{"compound": "Rb₂K₂SeS", "space_group": "Pmn2₁", "system": "biaxially strained by -0.5% in the (010) plane", "method": "PBEsol", "wavenumber of the lowest-lying optical phonon at the Brillouin zone centre (negative if imaginary) [cm⁻¹]": 46.77, "average high-frequency dielectric constant": 3.705, "direction-averaged n(0)": 1.925}
{"compound": "NaMgSbO₄", "space_group": "I-4", "system": "under 20 GPa pressure", "method": "HSE06+BSE", "Eb (lowest direct exciton) [eV]": 0.560, "lowest dipole-allowed exciton energy [eV]": 3.224, "index of refraction at 589 nm (excitons included)": 1.927}